Within LC-ωPBE + transition-state theory with a kT/h prefactor, three-coordinated Si defect (2 × Si, 1 × O neighbors) near the interface of Si(001) with SiO$_2$ (1.2 Å into the Si from interface 1, total charge 0, reaction: Si• + H2 → Si-H + H) (remark: one path at one site in one model; the released atom ends up bonded, not free; the same calculation in HSE06 missed its lab check) is found to have a log10(k$_f$/s⁻¹) with zero-point energy correction at 125 °C of 3.4, a log10(k$_f$/s⁻¹) with zero-point energy correction at 400 °C of 7.5, a log10 of the ZPE-corrected reverse rate constant in s⁻¹ at 125 °C of -2.5 and a log10 of the ZPE-corrected reverse rate constant in s⁻¹ at 400 °C of 4.0. a Si dangling bond bonded to three C atoms near the interface between nitrided SiO$_2$ and the polar faces of 4H-SiC (0.7 Å into the 4H-SiC from interface 1, the Si face, (0001), of 4H-SiC against nitrided SiO2, total charge 0, reaction: Si-H → bare Si + H on a nearby anion) was studied in HSE06 + transition-state theory with a kT/h prefactor (remark: one path at one site in one model; this method missed its lab check), where its log10(k$_f$/s⁻¹) with zero-point energy correction at 125 °C equals -34.4, its log10(k$_f$/s⁻¹) with zero-point energy correction at 400 °C equals -14.9, its log10 of the ZPE-corrected reverse rate constant in s⁻¹ at 125 °C equals 10.5 and its log10 of the ZPE-corrected reverse rate constant in s⁻¹ at 400 °C equals 11.7. Within r2SCAN+rVV10 + transition-state theory with a kT/h prefactor, a Si dangling bond back-bonded to two O atoms and one Si atom near the SiO$_2$/Si$_{0.75}$Ge$_{0.25}$(110) interface (Si$_{0.75}$Ge$_{0.25}$ strained to Si) (1.4 Å into the amorphous SiO2 from interface 1, total charge 0, reaction: Si• + H2 → Si-H + H) (remark: one path at one site in one model; the released atom ends up bonded, not free; the same calculation in HSE06 missed its lab check) is found to have a log10(k$_f$/s⁻¹) with zero-point energy correction at 125 °C of 3.5, a log10(k$_f$/s⁻¹) with zero-point energy correction at 400 °C of 7.6, a log10 of the ZPE-corrected reverse rate constant in s⁻¹ at 125 °C of 4.1 and a log10 of the ZPE-corrected reverse rate constant in s⁻¹ at 400 °C of 7.9. Within r2SCAN + transition-state theory with a kT/h prefactor, an O vacancy near the interface of amorphous SiO2 on amorphous InGaZnO4 (1.2 Å into the amorphous InGaZnO4 from interface 2, total charge +2, reaction: H in the O vacancy + H on a nearby anion → the vacancy + H2) (remark: one path at one site in one model; the bonds that change differ from those named; may include a change elsewhere in the stack; the reactants have a lower arrangement; not checked against measurements) is found to have a log10(k$_f$/s⁻¹) with zero-point energy correction at 125 °C of 4.3 and a log10(k$_f$/s⁻¹) with zero-point energy correction at 400 °C of 8.1. Within RPBE + transition-state theory with a kT/h prefactor, a single O vacancy in the near-interface region of an amorphous Al$_2$O$_3$/(-201)-oriented β-Ga$_2$O$_3$ structure (1.1 Å into the amorphous Al2O3 from interface 1, total charge 0, reaction: the O vacancy + H2 → 2 H on its cations) (remark: one path at one site in one model; not checked against measurements) is found to have a log10(k$_f$/s⁻¹) with zero-point energy correction at 125 °C of 7.6, a log10(k$_f$/s⁻¹) with zero-point energy correction at 400 °C of 10.0, a log10 of the ZPE-corrected reverse rate constant in s⁻¹ at 125 °C of -16.2 and a log10 of the ZPE-corrected reverse rate constant in s⁻¹ at 400 °C of -4.1. an O vacancy near the interface of amorphous Al$_2$O$_3$ on bixbyite In$_2$O$_3$(001) (2.4 Å into the bixbyite In2O3 from interface 1, total charge +2, reaction: H in the O vacancy + H on a nearby anion → the vacancy + H2) was studied in r2SCAN + transition-state theory with a kT/h prefactor (remark: one path at one site in one model; the reactants have a lower arrangement; not checked against measurements), where its log10(k$_f$/s⁻¹) with zero-point energy correction at 125 °C equals 6.6 and its log10(k$_f$/s⁻¹) with zero-point energy correction at 400 °C equals 9.4. an O vacancy in the near-interface region of crystalline monoclinic HfO$_2$(001) on amorphous SiO$_2$ (0.6 Å into the amorphous SiO2 from interface 1, total charge 0, reaction: the O vacancy + H2 → 2 H on its cations) was studied in r2SCAN+rVV10 + transition-state theory with a kT/h prefactor (remark: one path at one site in one model; a lower spin state wasn't relaxed; not checked against measurements), where its log10(k$_f$/s⁻¹) with zero-point energy correction at 125 °C equals 8.3, its log10(k$_f$/s⁻¹) with zero-point energy correction at 400 °C equals 10.4, its log10 of the ZPE-corrected reverse rate constant in s⁻¹ at 125 °C equals -9.4 and its log10 of the ZPE-corrected reverse rate constant in s⁻¹ at 400 °C equals 0.0. a Si dangling bond (backed by three Si) near the interface of Al2O3 on Si(001) (0.9 Å into the Si from interface 1, the upper (001) face of Si against Al2O3, total charge 0, reaction: Si-H + H′2 → Si-H′ + HH′) was studied in RPBE + transition-state theory with a kT/h prefactor (remark: one path at one site in one model; more than one step, with one saddle converged; the same calculation in HSE06 missed its lab check), where its log10(k$_f$/s⁻¹) with zero-point energy correction at 125 °C equals -5.7, its log10(k$_f$/s⁻¹) with zero-point energy correction at 400 °C equals 2.1, its log10 of the ZPE-corrected reverse rate constant in s⁻¹ at 125 °C equals -5.7 and its log10 of the ZPE-corrected reverse rate constant in s⁻¹ at 400 °C equals 2.1. an O vacancy near the interface of amorphous HfO2 on amorphous InGaZn4O7 (6.6 Å into the amorphous InGaZn4O7 from interface 2, total charge 0, reaction: the O vacancy + H2 → 2 H on its cations) was studied in HISS + transition-state theory with a kT/h prefactor (remark: one path at one site in one model; not checked against measurements), where its log10(k$_f$/s⁻¹) with zero-point energy correction at 125 °C equals 3.4, its log10(k$_f$/s⁻¹) with zero-point energy correction at 400 °C equals 7.5, its log10 of the ZPE-corrected reverse rate constant in s⁻¹ at 125 °C equals -6.8 and its log10 of the ZPE-corrected reverse rate constant in s⁻¹ at 400 °C equals 1.5. Within r2SCAN + transition-state theory with a kT/h prefactor, an O vacancy near the o-Hf$_{0.5}$Zr$_{0.5}$O$_2$(100)/a-SiO$_2$ interface (0.3 Å into the orthorhombic Hf0.5Zr0.5O2 from interface 1, total charge +1, reaction: H in the O vacancy → the vacancy + H on a nearby anion) (remark: one path at one site in one model; not checked against measurements) is found to have a log10(k$_f$/s⁻¹) with zero-point energy correction at 125 °C of -2.4, a log10(k$_f$/s⁻¹) with zero-point energy correction at 400 °C of 4.1, a log10 of the ZPE-corrected reverse rate constant in s⁻¹ at 125 °C of 6.1 and a log10 of the ZPE-corrected reverse rate constant in s⁻¹ at 400 °C of 9.1. Within HSE06 + transition-state theory with a kT/h prefactor, a threefold-coordinated Si atom with one dangling bond and three N neighbours, near the interface between Si$_3$N$_4$ and the polar faces of GaN (5.1 Å into the amorphous Si3N4 from interface 2, the N face, (000-1), of GaN against Si3N4, total charge 0, reaction: Si-H + HF → Si-F + H2) (remark: one path at one site in one model; not checked against measurements) is found to have a log10(k$_f$/s⁻¹) with zero-point energy correction at 125 °C of -7.6, a log10(k$_f$/s⁻¹) with zero-point energy correction at 400 °C of 1.0, a log10 of the ZPE-corrected reverse rate constant in s⁻¹ at 125 °C of 4.6 and a log10 of the ZPE-corrected reverse rate constant in s⁻¹ at 400 °C of 8.2. Within HSE06 + transition-state theory with a kT/h prefactor, three-coordinated Ge defect (2 × Ge, 1 × O neighbors) near the interface of Ge(001) with SiO$_2$ (0.6 Å into the Ge from interface 1, total charge 0, reaction: Ge-H → bare Ge + H in a nearby bond) (remark: one path at one site in one model; not checked against measurements) is found to have a log10(k$_f$/s⁻¹) with zero-point energy correction at 125 °C of -10.8, a log10(k$_f$/s⁻¹) with zero-point energy correction at 400 °C of -0.9, a log10 of the ZPE-corrected reverse rate constant in s⁻¹ at 125 °C of 5.5 and a log10 of the ZPE-corrected reverse rate constant in s⁻¹ at 400 °C of 8.8. Si• with Ge, O and Si back bonds near the interface of HfO$_2$/SiO$_2$ on Si$_{0.75}$Ge$_{0.25}$(001) coherently strained to Si (0.6 Å into the Si0.75Ge0.25 from interface 1, the upper (001) face of Si0.75Ge0.25 against SiO2, total charge 0, reaction: Si• + H2 → Si-H + H) was studied in r2SCAN + transition-state theory with a kT/h prefactor (remark: one path at one site in one model; the released atom ends up bonded, not free; the same calculation in HSE06 missed its lab check), where its log10(k$_f$/s⁻¹) with zero-point energy correction at 125 °C equals 4.0 and its log10(k$_f$/s⁻¹) with zero-point energy correction at 400 °C equals 7.8. an As3≡Ga• dangling bond near the HfO$_2$/GaAs(110) interface (1.0 Å into the GaAs from interface 1, the upper (110) face of GaAs against HfO2, total charge 0, reaction: Ga• + H2 → Ga-H + H) was studied in r2SCAN + transition-state theory with a kT/h prefactor (remark: one path at one site in one model; the H2 is bound to the site; the released atom ends up bonded, not free; not checked against measurements), where its log10(k$_f$/s⁻¹) with zero-point energy correction at 125 °C equals 5.1 and its log10(k$_f$/s⁻¹) with zero-point energy correction at 400 °C equals 8.5. V_O near the a-Al$_2$O$_3$/a-In$_3$GaZn$_2$O$_8$ interface (2.4 Å into the amorphous In3GaZn2O8 from interface 2, total charge 0, reaction: the O vacancy + H2 → 2 H on its cations) was studied in HSE06 + transition-state theory with a kT/h prefactor (remark: one path at one site in one model; not checked against measurements), where its log10(k$_f$/s⁻¹) with zero-point energy correction at 125 °C equals -4.5, its log10(k$_f$/s⁻¹) with zero-point energy correction at 400 °C equals 2.8, its log10 of the ZPE-corrected reverse rate constant in s⁻¹ at 125 °C equals 0.5 and its log10 of the ZPE-corrected reverse rate constant in s⁻¹ at 400 °C equals 5.8. Within r2SCAN + transition-state theory with a kT/h prefactor, a N3≡Ga• dangling bond near the Al$_2$O$_3$/Al$_{0.25}$Ga$_{0.75}$N(0001) interface (0.9 Å into the Al0.25Ga0.75N from interface 1, the Ga face, (0001), of Al0.25Ga0.75N against Al2O3, total charge 0, reaction: Ga• + HF → Ga-F + H) (remark: one path at one site in one model; the released atom ends up bonded, not free; the reactants have a lower arrangement; not checked against measurements) is found to have a log10(k$_f$/s⁻¹) with zero-point energy correction at 125 °C of 5.6 and a log10(k$_f$/s⁻¹) with zero-point energy correction at 400 °C of 8.8. an O vacancy in the interfacial region between an amorphous Al$_2$O$_3$ film and the ZnO(11-20) substrate (1.7 Å into the amorphous Al2O3 from interface 1, total charge +1, reaction: H in the O vacancy → the vacancy + H on a nearby anion) was studied in HSE06 + transition-state theory with a kT/h prefactor (remark: one path at one site in one model; not checked against measurements), where its log10(k$_f$/s⁻¹) with zero-point energy correction at 125 °C equals -13.5, its log10(k$_f$/s⁻¹) with zero-point energy correction at 400 °C equals -2.5, its log10 of the ZPE-corrected reverse rate constant in s⁻¹ at 125 °C equals 10.8 and its log10 of the ZPE-corrected reverse rate constant in s⁻¹ at 400 °C equals 11.9. Within HSE06 + transition-state theory with a kT/h prefactor, Al$_2$SiO$_5$/GaN(0001) interface with a nearby nitrogen vacancy (1.5 Å into the GaN from interface 1, the Ga face, (0001), of GaN against Al2SiO5, total charge +1, reaction: the N vacancy + H2 → 2 H on its cations) (remark: one path at one site in one model; not checked against measurements) is found to have a log10(k$_f$/s⁻¹) with zero-point energy correction at 125 °C of 9.8, a log10(k$_f$/s⁻¹) with zero-point energy correction at 400 °C of 11.3, a log10 of the ZPE-corrected reverse rate constant in s⁻¹ at 125 °C of -7.6 and a log10 of the ZPE-corrected reverse rate constant in s⁻¹ at 400 °C of 1.0. a regular Al-O bond near the interface of amorphous Al2O3 on amorphous InGaZnO4 (0.3 Å into the amorphous InGaZnO4 from interface 1, total charge 0, reaction: among the atoms of Al-O + H2, a step that breaks In-O, Zn-O, Zn-O and H-H and forms Zn-O, Zn-H, Zn-O and O-H) was studied in HISS + transition-state theory with a kT/h prefactor (remark: one path at one site in one model; a more direct path may be much lower; not checked against measurements), where its log10(k$_f$/s⁻¹) with zero-point energy correction at 125 °C equals -12.1, its log10(k$_f$/s⁻¹) with zero-point energy correction at 400 °C equals -1.7, its log10 of the ZPE-corrected reverse rate constant in s⁻¹ at 125 °C equals 0.3 and its log10 of the ZPE-corrected reverse rate constant in s⁻¹ at 400 °C equals 5.7. Within HSE06 + transition-state theory with a kT/h prefactor, regular Zn-O bond near the a-Al$_2$O$_3$/a-InGaZn$_4$O$_7$ interface (0.1 Å into the amorphous InGaZn4O7 from interface 2, total charge 0, reaction: Zn-O + H2O → Zn-OH + H-O) (remark: one path at one site in one model; the bonds that change differ from those named; an end point may not be fully relaxed; more than one step, with one saddle converged; not checked against measurements) is found to have a log10(k$_f$/s⁻¹) with zero-point energy correction at 125 °C of -1.3 and a log10(k$_f$/s⁻¹) with zero-point energy correction at 400 °C of 4.7. Within HSE06+D3(BJ) + transition-state theory with a kT/h prefactor, a regular B-N bond near the interface of h-BN on monolayer MoS2 (1.8 Å into the h-BN from interface 1, total charge 0, reaction: among the atoms of B-N + H2, a step that breaks H-H and forms B-H and N-H) (remark: one path at one site in one model; a more direct path may be much lower; an end point may not be fully relaxed; may include a change elsewhere in the stack; not checked against measurements) is found to have a log10(k$_f$/s⁻¹) with zero-point energy correction at 125 °C of -9.1, a log10(k$_f$/s⁻¹) with zero-point energy correction at 400 °C of 0.1, a log10 of the ZPE-corrected reverse rate constant in s⁻¹ at 125 °C of 8.0 and a log10 of the ZPE-corrected reverse rate constant in s⁻¹ at 400 °C of 10.2. a normal As-As bond close to the interface between Al$_2$O$_3$ and the As-terminated GaAs(001) surface (1.0 Å into the GaAs from interface 1, the upper As-terminated (001) face of GaAs against Al2O3, total charge 0, reaction: As-As + H2 → As-H + H-As) was studied in r2SCAN + transition-state theory with a kT/h prefactor (remark: one path at one site in one model; not checked against measurements), where its log10(k$_f$/s⁻¹) with zero-point energy correction at 125 °C equals -4.1, its log10(k$_f$/s⁻¹) with zero-point energy correction at 400 °C equals 3.1, its log10 of the ZPE-corrected reverse rate constant in s⁻¹ at 125 °C equals 1.4 and its log10 of the ZPE-corrected reverse rate constant in s⁻¹ at 400 °C equals 6.3. three-coordinated Si defect (2 × Si, 1 × O neighbors) near the interface of Si(001) with HfSiO$_4$ (0.6 Å into the Si from interface 2, the lower (001) face of Si against HfSiO4, total charge 0, reaction: Si-H → bare Si + H in a nearby bond) was studied in HSE06 + transition-state theory with a kT/h prefactor (remark: one path at one site in one model; this method missed its lab check), where its log10(k$_f$/s⁻¹) with zero-point energy correction at 125 °C equals -21.1 and its log10(k$_f$/s⁻¹) with zero-point energy correction at 400 °C equals -7.0. Within HISS + transition-state theory with a kT/h prefactor, an O vacancy near the interface of amorphous HfO2 on amorphous InGa3Zn2O8 (2.5 Å into the amorphous InGa3Zn2O8 from interface 1, total charge 0, reaction: the O vacancy + H2 → 2 H on its cations) (remark: one path at one site in one model; not checked against measurements) is found to have a log10(k$_f$/s⁻¹) with zero-point energy correction at 125 °C of -4.2, a log10(k$_f$/s⁻¹) with zero-point energy correction at 400 °C of 3.0, a log10 of the ZPE-corrected reverse rate constant in s⁻¹ at 125 °C of -6.0 and a log10 of the ZPE-corrected reverse rate constant in s⁻¹ at 400 °C of 1.9. Within HSE06 + transition-state theory with a kT/h prefactor, V_O near the a-Al$_2$O$_3$/a-InGa$_3$Zn$_2$O$_8$ interface (5.2 Å into the amorphous Al2O3 from interface 1, total charge +2, reaction: H in the O vacancy + H on a nearby anion → the vacancy + H2) (remark: one path at one site in one model; the H2 is bound to the site; the reactants have a lower arrangement; not checked against measurements) is found to have a log10(k$_f$/s⁻¹) with zero-point energy correction at 125 °C of 0.2 and a log10(k$_f$/s⁻¹) with zero-point energy correction at 400 °C of 5.6. V_O near the a-HfO$_2$/a-Al$_2$O$_3$ interface (0.9 Å into the amorphous HfO2 from interface 1, total charge 0, reaction: among the atoms of the O vacancy + H2, a step that breaks Hf-H, Hf-H and Al-H and forms Hf-H, Hf-H and Al-H) was studied in r2SCAN + transition-state theory with a kT/h prefactor (remark: one path at one site in one model; a more direct path may be much lower; not checked against measurements), where its log10(k$_f$/s⁻¹) with zero-point energy correction at 125 °C equals -10.4, its log10(k$_f$/s⁻¹) with zero-point energy correction at 400 °C equals -0.7, its log10 of the ZPE-corrected reverse rate constant in s⁻¹ at 125 °C equals -10.4 and its log10 of the ZPE-corrected reverse rate constant in s⁻¹ at 400 °C equals -0.7. a Si dangling bond (backed by three O) near the interface of SiO2 on Si0.5Ge0.5(001) strained to Si (3.6 Å into the amorphous SiO2 from interface 2, total charge +1, reaction: Si-H + H on an anion → bare Si + H2) was studied in HISS + transition-state theory with a kT/h prefactor (remark: one path at one site in one model; the same calculation in HSE06 missed its lab check), where its log10(k$_f$/s⁻¹) with zero-point energy correction at 125 °C equals 3.8, its log10(k$_f$/s⁻¹) with zero-point energy correction at 400 °C equals 7.8, its log10 of the ZPE-corrected reverse rate constant in s⁻¹ at 125 °C equals 7.4 and its log10 of the ZPE-corrected reverse rate constant in s⁻¹ at 400 °C equals 9.9. Within r2SCAN+rVV10 + transition-state theory with a kT/h prefactor, an unsaturated bond on a Si atom bonded to three other Si atoms, close to the interface of HfO$_2$ on Si(001) (0.7 Å into the Si from interface 2, the lower (001) face of Si against HfO2, total charge 0, reaction: Si• + H2 → Si-H + H) (remark: one path at one site in one model; the released atom ends up bonded, not free; the same calculation in HSE06 missed its lab check) is found to have a log10(k$_f$/s⁻¹) with zero-point energy correction at 125 °C of 2.6, a log10(k$_f$/s⁻¹) with zero-point energy correction at 400 °C of 7.0, a log10 of the ZPE-corrected reverse rate constant in s⁻¹ at 125 °C of 2.5 and a log10 of the ZPE-corrected reverse rate constant in s⁻¹ at 400 °C of 7.0. Within HSE06 + transition-state theory with a kT/h prefactor, V_O near the a-HfO$_2$/a-In$_2$O$_3$ interface (0.6 Å into the amorphous In2O3 from interface 1, total charge 0, reaction: the O vacancy + H2 → 2 H on its cations) (remark: one path at one site in one model; not checked against measurements) is found to have a log10(k$_f$/s⁻¹) with zero-point energy correction at 125 °C of -0.1, a log10(k$_f$/s⁻¹) with zero-point energy correction at 400 °C of 5.4, a log10 of the ZPE-corrected reverse rate constant in s⁻¹ at 125 °C of -0.2 and a log10 of the ZPE-corrected reverse rate constant in s⁻¹ at 400 °C of 5.4. Within r2SCAN + transition-state theory with a kT/h prefactor, an O vacancy near the interface of Si4O5N2 on Si(001) (4.7 Å into the amorphous Si4O5N2 from interface 1, total charge 0, reaction: among the atoms of Si-Si + H2, a step that breaks H-H and forms Si-H and Si-H) (remark: one path at one site in one model; a more direct path may be much lower; may include a change elsewhere in the stack; not checked against measurements) is found to have a log10(k$_f$/s⁻¹) with zero-point energy correction at 125 °C of -2.1, a log10(k$_f$/s⁻¹) with zero-point energy correction at 400 °C of 4.3, a log10 of the ZPE-corrected reverse rate constant in s⁻¹ at 125 °C of -34.0 and a log10 of the ZPE-corrected reverse rate constant in s⁻¹ at 400 °C of -14.6. V_O near the a-HfO$_2$/a-InGaZnO$_4$ interface (1.1 Å into the amorphous HfO2 from interface 1, total charge +1, reaction: H in the O vacancy → the vacancy + H on a nearby anion) was studied in HSE06 + transition-state theory with a kT/h prefactor (remark: one path at one site in one model; an end point may not be fully relaxed; may include a change elsewhere in the stack; not checked against measurements), where its log10(k$_f$/s⁻¹) with zero-point energy correction at 125 °C equals -20.3 and its log10(k$_f$/s⁻¹) with zero-point energy correction at 400 °C equals -6.5. an O vacancy near the interface of amorphous HfO2 on monolayer WS2 (1.1 Å into the amorphous HfO2 from interface 1, total charge +2, reaction: H in the O vacancy + H on a nearby anion → the vacancy + H2) was studied in r2SCAN+rVV10 + transition-state theory with a kT/h prefactor (remark: one path at one site in one model; may include a change elsewhere in the stack; the reactants have a lower arrangement; not checked against measurements), where its log10(k$_f$/s⁻¹) with zero-point energy correction at 125 °C equals 1.1 and its log10(k$_f$/s⁻¹) with zero-point energy correction at 400 °C equals 6.1.